Calculated properties

B3LYP-D4/C-PCM gives the first transition state in the aqueous cleavage of the Si-Si bond of SiHF-Si on an edge of a ten-atom cage cut from silicon and capped with H, as on a (100) face (a cluster model of silicon) by water (helped by NH3) (3 further explicit waters, etchant at 1 mol/L, associative path; at this point: Si-O forms and H transfer) a d(Si–Si) for the bond to the leaving group of 2.354 angstrom, an imaginary frequency magnitude of 833 cm⁻¹, a bond-forming Si–O distance of 1.988 angstrom and a ∠(incoming group···central atom–leaving group) of 91 °.
B3LYP-D4/C-PCM gives the first intermediate in the aqueous cleavage of the Si-Si bond of SiH2(SiH3)-SiH3 (a cluster model of silicon) by F⁻ (4 further explicit waters, etchant at 1 mol/L, associative path; at this point: adduct) a d(Si–Si) for the bond to the leaving group of 2.344 angstrom, a length of the new Si-F bond of 1.900 angstrom and a new bond–leaving group bond angle of 92 °.
B3LYP-D4/C-PCM predicts that the first intermediate in the aqueous cleavage of the Si-Si bond of SiH3-SiH3 (a cluster model of silicon) by NH3 (3 further explicit waters, etchant at 1 mol/L, direct path with no adduct; at this point: with the bond broken and a new group on the center) has a d(Si–Si) for the bond to the leaving group of 4.016 angstrom, a length of the new Si-N bond of 1.825 angstrom and a new bond–leaving group bond angle of 93 °.
B3LYP-D4/C-PCM predicts that the second transition state in the aqueous cleavage of the Si-Si bond of Si(OH)3-Si(OH)3 (a cluster model of silicon) by water (3 further explicit waters, in pure water, associative path; at this point: Si-Si breaks) has a d(Si–Si) for the bond to the leaving group of 2.890 angstrom and an imaginary frequency magnitude of 141 cm⁻¹.
B3LYP-D4/C-PCM gives the second transition state in the aqueous cleavage of the Si-Si bond of Si(OH)2-Si on an edge of a ten-atom cage cut from silicon and capped with H, as on a (100) face (a cluster model of silicon) by HF2⁻ with NH4⁺ (3 further explicit waters, etchant at 1 mol/L, its parts already together, associative path; at this point: Si-Si breaks) a d(Si–Si) for the bond to the leaving group of 3.014 angstrom and an imaginary frequency magnitude of 52 cm⁻¹.
B3LYP-D4/C-PCM predicts that the second intermediate in the aqueous oxidation of the Si-Si bond of Si(AsH2)(SiH3)(OH)-SiH3 (a cluster model of silicon with arsenic) by H2O2 (3 further explicit waters, etchant at 1 mol/L, multistep oxidation; at this point: adduct) has a d(Si–Si) for the bond to the leaving group of 2.355 angstrom.
B3LYP-D4/C-PCM gives the third first-order saddle point for HF2⁻-induced rupture of the Si-Si bond in a SiH(SiH3)2-SiH3 cluster representing silicon, in aqueous solution (2 further explicit waters, etchant at 1 mol/L, associative path; at this point: H transfer) a d(Si–Si) for the bond to the leaving group of 3.684 angstrom and an imaginary frequency magnitude of 486 cm⁻¹.
ωB97X-D3(BJ) predicts that the reactant complex of the gas-phase reaction Ru(cymene) + Si(OH)3(Si(OH)3) → Ru(Si(OH)3)2(cymene) (triplet; second reactant: a molecular model of an oxygen vacancy, which is an Si-Si bond; surface modeled: silica; cymene: p-cymene) has an internuclear distance R(Si-Si) of the bond that undergoes scission of 2.32 angstrom, a MBO(Si–Si), bond broken by the reaction of 0.87, a bond distance d_Ru–Si of the shorter bond created by the reaction of 3.01 angstrom, a bond order from Mayer analysis of the shorter Ru–Si bond formed on going from reactants to products of 0.09, a Ru–Si distance for the longer bond formed in the reaction of 3.52 angstrom and a ruthenium–silicon Mayer bond order for the longer bond formed during the reaction of 0.05.
B3LYP-D4/C-PCM predicts that the intermediate in the aqueous cleavage of the Si-Si bond of SiH2-Si on an edge of a ten-atom cage cut from silicon and capped with H, as on a (100) face (a cluster model of silicon) by water (helped by H3PO4) (3 further explicit waters, etchant at 1 mol/L, direct path with no adduct; at this point: with the bond broken and a new group on the center) has a d(Si–Si) for the bond to the leaving group of 4.072 angstrom, a length of the new Si-O bond of 1.682 angstrom and a new bond–leaving group bond angle of 47 °.
B3LYP-D4/C-PCM predicts that the second transition state in the aqueous cleavage of the Si-Si bond of SiH(OH)-Si on an edge of a ten-atom cage cut from silicon and capped with H, as on a (100) face (a cluster model of silicon) by acid hydrolysis with H3O⁺ (3 further explicit waters, etchant at 1 mol/L, direct path with no adduct; at this point: 2 H transfers) has a d(Si–Si) for the bond to the leaving group of 4.093 angstrom and an imaginary frequency magnitude of 662 cm⁻¹.
B3LYP-D4/C-PCM gives the second intermediate in the aqueous cleavage of the Si-Si bond of SiHF-Si on an edge of a ten-atom cage cut from silicon and capped with H, as on a (100) face (a cluster model of silicon) by water (helped by NH3) (3 further explicit waters, etchant at 1 mol/L, associative path; at this point: with the bond broken and a new group on the center) a d(Si–Si) for the bond to the leaving group of 4.182 angstrom, a length of the new Si-O bond of 1.646 angstrom and a new bond–leaving group bond angle of 43 °.
B3LYP-D4/C-PCM predicts that the fourth transition state in the aqueous cleavage of the Si-Si bond of SiF3-SiF3 (a cluster model of silicon) by F⁻ (3 further explicit waters, etchant at 1 mol/L, associative path; at this point: H transfer) has a d(Si–Si) for the bond to the leaving group of 6.044 angstrom and an imaginary frequency magnitude of 451 cm⁻¹.
B3LYP-D4/C-PCM gives the first transition state in the aqueous oxidation of the Si-Si bond of SiH3-SiH3 (a cluster model of silicon) by HO2⁻ (2 further explicit waters, etchant at 1 mol/L, multistep oxidation; at this point: Si-O forms) a d(Si–Si) for the bond to the leaving group of 2.341 angstrom and an imaginary frequency magnitude of 65 cm⁻¹.
B3LYP-D4/C-PCM predicts that the intermediate in the aqueous cleavage of the Si-Si bond of SiF2-Si on an edge of a ten-atom cage cut from silicon and capped with H, as on a (100) face (a cluster model of silicon) by water (helped by H3PO4) (3 further explicit waters, etchant at 1 mol/L, associative path; at this point: adduct) has a d(Si–Si) for the bond to the leaving group of 2.355 angstrom, a length of the new Si-O bond of 1.707 angstrom and a new bond–leaving group bond angle of 123 °.
B3LYP-D4/C-PCM predicts that the intermediate in the aqueous oxidation of the Si-Si bond of Si(SiH3)(OH)2-SiH3 (a cluster model of silicon) by HO2⁻ (2 further explicit waters, etchant at 1 mol/L, multistep oxidation; at this point: adduct) has a d(Si–Si) for the bond to the leaving group of 2.364 angstrom.
B3LYP-D4/C-PCM gives the intermediate in the aqueous oxidation of the Si-Si bond of SiH(OSiH3)(SiH3)-SiH3 (a cluster model of silicon's native oxide) by H2SO5 (3 further explicit waters, etchant at 1 mol/L, its parts already together, multistep oxidation; at this point: adduct) a d(Si–Si) for the bond to the leaving group of 2.358 angstrom.
B3LYP-D4/C-PCM predicts that the first transition state in the aqueous cleavage of the Si-Si bond of Si(NH2)3-SiH3 (a cluster model of silicon-rich nitride) by HF2⁻ (3 further explicit waters, etchant at 1 mol/L, associative path; at this point: Si-F forms) has a d(Si–Si) for the bond to the leaving group of 2.333 angstrom, an imaginary frequency magnitude of 110 cm⁻¹, a bond-forming Si–F distance of 2.342 angstrom and a ∠(incoming group···central atom–leaving group) of 75 °.
B3LYP-D4/C-PCM gives the second intermediate in the aqueous cleavage of the Si-Si bond of Si(OH)F-Si on an edge of a ten-atom cage cut from silicon and capped with H, as on a (100) face (a cluster model of silicon) by HF with H3O⁺ (3 further explicit waters, etchant at 1 mol/L, its parts already together, associative path; at this point: with the bond broken and a new group on the center) a d(Si–Si) for the bond to the leaving group of 4.195 angstrom.
B3LYP-D4/C-PCM gives the first transition state in the aqueous cleavage of the Si-Si bond of SiF3-Si(SiH3)2GeH3 (a cluster model of SiGe) by HF (3 further explicit waters, etchant at 1 mol/L, associative path; at this point: Si-F forms and H transfer) a d(Si–Si) for the bond to the leaving group of 2.319 angstrom, an imaginary frequency magnitude of 120 cm⁻¹, a bond-forming Si–F distance of 2.440 angstrom and a ∠(incoming group···central atom–leaving group) of 79 °.
B3LYP-D4/C-PCM predicts that the first intermediate of Si-Si bond rupture in the silicon model cluster SiH(SiH3)2-SiH3 by F⁻ in water (1 further explicit water, etchant at 1 mol/L, associative path; at this point: adduct) has a d(Si–Si) for the bond to the leaving group of 2.342 angstrom, a length of the new Si-F bond of 1.871 angstrom and a new bond–leaving group bond angle of 93 °.
B3LYP-D4/C-PCM predicts that the second transition state in the aqueous oxidation of the Si-Si bond of Si(OH)F-Si on an edge of a ten-atom cage cut from silicon and capped with H, as on a (100) face (a cluster model of silicon) by H2O2 with F⁻ (3 further explicit waters, etchant at 1 mol/L, its parts already together, multistep oxidation; at this point: Si-O forms, Si-Si breaks, O-O breaks and 3 H transfers) has a d(Si–Si) for the bond to the leaving group of 2.510 angstrom and an imaginary frequency magnitude of 292 cm⁻¹.
B3LYP-D4/C-PCM predicts that the third first-order saddle point for HF2⁻-induced rupture of the Si-Si bond in a Si(SiH3)(OH)2-SiH3 cluster representing silicon, in aqueous solution (4 further explicit waters, etchant at 1 mol/L, associative path; at this point: Si-Si breaks) has a d(Si–Si) for the bond to the leaving group of 3.256 angstrom and an imaginary frequency magnitude of 56 cm⁻¹.
B3LYP-D4/C-PCM gives the first intermediate in the aqueous cleavage of the Si-Si bond of SiF3-Si(SiH3)2GeH3 (a cluster model of SiGe) by HF2⁻ (3 further explicit waters, etchant at 1 mol/L, associative path; at this point: adduct) a d(Si–Si) for the bond to the leaving group of 2.346 angstrom.
B3LYP-D4/C-PCM gives the second intermediate in the aqueous cleavage of the Si-Si bond of SiH2(NH2)-SiH3 (a cluster model of silicon-rich nitride) by HF2⁻ (3 further explicit waters, etchant at 1 mol/L, associative path; at this point: adduct) a d(Si–Si) for the bond to the leaving group of 2.419 angstrom.